Compound, Symmetry, Theory, Remark, Result
orthorhombic CaO4Cl2, Ccce, rVV10, -, harmonic mean of the directional hole effective masses 3.269 m0
orthorhombic PbGe2Si5, Fmm2, optB88-vdW, -, harmonic mean of the directional hole effective masses 0.096 m0; median ħω of optical transitions 2.921 eV
B4PAs2Sb, Cm, TPSS, -, harmonic mean of the directional hole effective masses 0.247 m0
orthorhombic SbVO4, Pbcn, DFT-r2SCAN, doubtful: two programs disagree under PBEsol, harmonic mean of the directional hole effective masses 1.075 m0
orthorhombic BiInSe3, Pnma, DFT-r2SCAN, -, harmonic mean of the directional hole effective masses 1.364 m0
orthorhombic KSnH, Ama2, DFT (LDA), -, harmonic mean of the directional hole effective masses 0.314 m0
Al2SeS2, Cc, DFT-PBEsol, doubtful: it relaxed to a cell whose proportions differ from the given one's by over 8%, harmonic mean of the directional hole effective masses 1.111 m0; excess enthalpy over a mechanical mixture of Imm2 Al2S3 and Imm2 Al2Se3 4.762 meV/atom
Cs3KNa4Se2Te2, I4mm, rev-vdW-DF2, -, harmonic mean of the directional hole effective masses 0.997 m0
orthorhombic BaAgCuS2, Cmme, DFT-PBEsol, -, harmonic mean of the directional hole effective masses 0.582 m0; Voigt–Reuss–Hill shear modulus 20.58 GPa; E_VRH 55.53 GPa; max. Γ phonon freq. (computed cell) 387.8 1/cm; Hill-averaged Poisson ratio 0.349; polycrystalline longitudinal sound velocity 3.868 km s⁻¹
monoclinic BiAs2SbSe2Te4, Pm, r2SCAN+D3(BJ), -, harmonic mean of the directional hole effective masses 0.202 m0
orthorhombic InAl2NP2, Imm2, SG4, doubtful, harmonic mean of the directional hole effective masses 0.532 m0
monoclinic K2I3Br, C2/m, DFT-r2SCAN, doubtful, harmonic mean of the directional hole effective masses 3.676 m0